PBEsol run on Ru(0001) (clean), band of the up-and-down vibration of H bonded to three Ru (one mode per cell) at the reacting site before the step Cl* + H* → HCl (earlier: HCl dissociates at a bond to H), 1.0 nm² cell (remark: such values missed their lab check in r2SCAN+rVV10) finished: band position (harmonic approximation) = 1128 cm^-1
r2SCAN+rVV10 run on (1̄11) facet of monoclinic HfO₂ hydroxylated to 2.3 terminal and 2.3 bridging OH sites per nm², band of the torsion of OH bonded to Hf (mixed with the Hf-O stretch of OH bonded to Hf; one mode per cell) at the reacting site before the step OH* + EtSH → SEt* + H2O, 1.3 nm² cell (remark: such values missed their lab check in r2SCAN+rVV10) finished: band position (harmonic approximation) = 534 cm^-1
r²SCAN run on α-quartz SiO₂, C(Si)-V(O) pair, charge +2, C1 symmetry, local vibrational mode: the 2nd highest of 2 found about its light atoms (remark: its lab check passed, but had no case like this; further local modes may be missing) finished: harmonic wavenumber ν̃ = 1490 cm^-1, harmonic vibrational wavenumber after ¹²C → ¹³C isotopic substitution of the defect's C = 1451 cm^-1
ωB97X-D3(BJ) run on gaseous NbO2, name: niobium dioxide finished: harmonic vibrational wavenumber (mode 1 of 3, in increasing order) = 354 cm^-1, harmonic vibrational wavenumber (mode 2 of 3, in increasing order) = 996 cm^-1, harmonic vibrational wavenumber (mode 3 of 3, in increasing order) = 1050 cm^-1
RPBE at r2SCAN's lattice run on diamond cubic Si (space group Fd-3m), Au on Si's site next to interstitial C, charge -2, Cs symmetry, local vibrational mode: the 2nd highest of 2 finished: harmonic mode frequency ω (64-site supercell, Brillouin zone sampled at one point) = 692 cm^-1
PBEsol run on otherwise H-covered 3C-SiC(001)-2×1, band of the C-C stretch of CH bonded to C and Si (one mode per cell) at the reacting site after the step C2H2(g) → C2H2* (at the two atoms of one dimer (bare Si and bare Si)), 1.5 nm² cell (remark: the product may have lower forms) finished: band position (harmonic approximation) = 1456 cm^-1
rev-vdW-DF2 run on amorphous Si₃N₄ with surface NH₂ (4.3 nm⁻²) and NH (4.3 nm⁻²), band of the antisymmetric Si-N stretch of NH bonded to two Si (one mode per cell), 1.2 nm² cell (remark: such values missed their lab check in r2SCAN+rVV10; one small patch, and a learned potential made the glass) finished: band position (harmonic approximation) = 937 cm^-1
r²SCAN run on rhombohedral LaAlO₃, Hᵢ, charge +1, C1 symmetry, local vibrational mode: the 3rd highest of 3, a bend or wag of H across its bond to O finished: harmonic wavenumber ν̃ = 1022 cm^-1
HSE06 at r2SCAN's lattice run on zircon-type HfSiO₄, P(Si)-Hᵢ pair, charge -2, C1 symmetry, local vibrational mode: the 2nd highest of 2, a bend or wag of H across its bonds to Si and Si (remark: the structure may be metastable in r2SCAN) finished: harmonic wavenumber ν̃ = 1382 cm^-1
r2SCAN+rVV10 run on Ge(100)-(2×1), with one H on each dimer atom, band of the antisymmetric C-H stretch of CH3 bonded to N (the higher in wavenumber of 2 such; 3 modes per cell) at the reacting site after the step Ge-H* + Hf(NMe2)4 → Ge-Hf(NMe2)3* + HNMe2, 1.3 nm² cell (remark: the product may have lower forms) finished: ω_harm (intensity-weighted mean) = 3082 cm^-1, 0→1 transition wavenumber (Morse oscillator estimate) = 2953 cm^-1, ω_harm (D in place of H) = 2280 cm^-1
rev-vdW-DF2 run on (3 NH₂ + NH₃)/AlN(0001) with one adsorbate atop every surface Al, band of the scissor of NH2 bonded to Al (the lower in wavenumber of 2 such; 6 modes per cell), 1.0 nm² cell (remark: the slab has an unscreened polarization field) finished: ω_harm (intensity-weighted mean) = 1461 cm^-1
r²SCAN run on bixbyite In₂O₃ (space group Ia3̄, cubic), C(O)-Hᵢ pair, charge -1, C1 symmetry, local vibrational mode: the 4th highest of 4, a bend or wag of H across its bond to C finished: harmonic wavenumber ν̃ = 667 cm^-1, harmonic vibrational wavenumber after ¹²C → ¹³C isotopic substitution of the defect's C = 663 cm^-1
ωB97X-D3(BJ) run on gaseous MoF(OH)⁺, quartet, cation of: fluoro(hydroxo)molybdenum finished: harmonic vibrational wavenumber (mode 1 of 6, in increasing order) = 140 cm^-1, harmonic vibrational wavenumber (mode 2 of 6, in increasing order) = 486 cm^-1, harmonic vibrational wavenumber (mode 3 of 6, in increasing order) = 625 cm^-1, harmonic vibrational wavenumber (mode 4 of 6, in increasing order) = 759 cm^-1, harmonic vibrational wavenumber (mode 5 of 6, in increasing order) = 871 cm^-1, harmonic vibrational wavenumber (mode 6 of 6, in increasing order) = 3767 cm^-1
ωB97X-D3(BJ) run on gaseous CoClBr2⁻, quartet, anion of: dibromochlorocobalt finished: harmonic vibrational wavenumber (mode 1 of 6, in increasing order) = 64 cm^-1, harmonic vibrational wavenumber (mode 2 of 6, in increasing order) = 78 cm^-1, harmonic vibrational wavenumber (mode 3 of 6, in increasing order) = 96 cm^-1, harmonic vibrational wavenumber (mode 4 of 6, in increasing order) = 211 cm^-1, harmonic vibrational wavenumber (mode 5 of 6, in increasing order) = 294 cm^-1, harmonic vibrational wavenumber (mode 6 of 6, in increasing order) = 362 cm^-1
HSE06 at r2SCAN's lattice run on C (space group Fd-3m), interstitial N, charge +1, C2 but nearly C2v symmetry, local vibrational mode: the highest of 3, mainly a stretch of C-N finished: harmonic wavenumber ν̃ = 1904 cm^-1
ωB97X-D3(BJ) run on gaseous HfHF2⁻, singlet, anion of: difluorohydridohafnium finished: harmonic vibrational wavenumber (mode 1 of 6, in increasing order) = 104 cm^-1, harmonic vibrational wavenumber (mode 2 of 6, in increasing order) = 174 cm^-1, harmonic vibrational wavenumber (mode 3 of 6, in increasing order) = 339 cm^-1, harmonic vibrational wavenumber (mode 4 of 6, in increasing order) = 570 cm^-1, harmonic vibrational wavenumber (mode 5 of 6, in increasing order) = 572 cm^-1, harmonic vibrational wavenumber (mode 6 of 6, in increasing order) = 1369 cm^-1